Formula	Case	Functional	Remark	Result
the reaction CH3CH2I* → CH3CHI* + H* on Ru(0001) precovered with 11.8 F per nm²	1.02 nm² cell	harmonic transition-state theory on r²SCAN+rVV10//rev-vdW-DF2	the same calculation in rev-vdW-DF2 missed its lab check on clean surfaces' barriers; the barrier may be far too high, as the path may not begin at the reactant's lowest pose	log10 of the rate constant of the forward reaction in s⁻¹ at 200 °C -3.8; log10 of the rate constant of the forward reaction in s⁻¹ at 300 °C -1.1; log10 of the rate constant of the forward reaction in s⁻¹ at 400 °C 0.9; log10 of the site-normalized backward rate constant in s⁻¹ at unit coverages, 300 °C 12.3; log10 γ (reaction probability per gas-phase collision with the surface, no blocking by the layer, 300 °C) -5.9
reaction Al(CH3)3* → Al(CH3)2* + CH3* on Al/Ni-terminated NiAl(110) precovered with 3.0 (EtCp) per nm²	supercell area of 1.64 nm²	harmonic transition-state theory on r²SCAN+rVV10//rev-vdW-DF2	the same calculation in rev-vdW-DF2 missed its lab check on clean surfaces' barriers; it may split as it lands; the saddle has no imaginary mode on a rigid slab; the layer rearranges into a higher form than its reference, and a lower one may exist	log10 of the rate constant of the forward reaction in s⁻¹ at 200 °C -1.1; log10 of the rate constant of the forward reaction in s⁻¹ at 300 °C 1.1; log10 of the rate constant of the forward reaction in s⁻¹ at 400 °C 2.7
reaction Hf(cyclo[CCHCHCHCH])Cp(NH)* → HfCp(NH)* + cyclo[CCHCHCHCH]* on Hf/N-terminated HfN(100)	-	harmonic transition-state theory on rev-vdW-DF2	this method missed its lab check on barriers	log10 of the rate constant of the forward reaction in s⁻¹ at 200 °C -1.0; log10 of the rate constant of the forward reaction in s⁻¹ at 300 °C 1.3; log10 of the rate constant of the forward reaction in s⁻¹ at 400 °C 3.0; log10 of the site-normalized backward rate constant in s⁻¹ at unit coverages, 300 °C 9.8
elementary step SiHCl* → SiH* + Cl* at the Si/Ti-terminated (0001) surface of Ti5Si3	-	harmonic transition-state theory on optB88-vdW//rev-vdW-DF2	the same calculation in rev-vdW-DF2 missed its lab check on barriers; the program warned about an electronic state; no saddle, and the path may rise further	log10 of the rate constant of the forward reaction in s⁻¹ at 200 °C 11.7; log10 of the rate constant of the forward reaction in s⁻¹ at 300 °C 11.9; log10 of the rate constant of the forward reaction in s⁻¹ at 400 °C 12.1; log10 of the site-normalized backward rate constant in s⁻¹ at unit coverages, 300 °C 2.5